Calculated properties

Q: What does HSE06 give for Sb substituting for P (site 6 of 7) in In5Al3P7As in R3m (1 in 28)?
A: The substitution energy is 0.89 eV.

Q: What does rVV10 give for Pd substituting for Ge in GeSb2Te4 in R3m (1 in 7)?
A: The substitution energy is 0.54 eV.

Task: estimate the r2SCAN+D3(BJ) result for Sn substituting for As in CsZnAs in C2/m (1 in 12).
Answer: substitution energy 1.69 eV

Task: estimate the PET-OMat-S (machine-learned potential) result for Zn substituting for Al in Ag7Al in P4/mmm (1 in 4).
Answer: substitution energy 0.09 eV

Task: estimate the r2SCAN+D3(BJ)-ATM result for selenium-site phosphorus in orthorhombic CuLaBaS2Se in Cmcm (site fraction 1/6).
Answer: substitution energy 2.16 eV

Task: estimate the PBEsol result for zirconium-site tantalum in cubic InRhZrMg in F-43m (site fraction 1/16) (remark: doubtful).
Answer: substitution energy 1.45 eV

Q: What does HSE06 give for molybdenum-site aluminum (6-fold site) in tetragonal Mo3B2 in P4/mbm (site fraction 1/18)?
A: The substitution energy is 0.88 eV.

Task: estimate the PBEsol result for aluminum-site chromium (next to 6 Al and 8 Ru) in tetragonal Al3Ru2 in I4/mmm (site fraction 1/15).
Answer: substitution energy 1.73 eV